First-principles data

CaPd2Sb (Pnma) was studied in PBEsol, where its formation energy equals -0.8 eV/atom. Within RPA@r²SCAN, BaSr3Rh2H10 (No. 25) is found to have a formation energy of -0.6 eV/atom.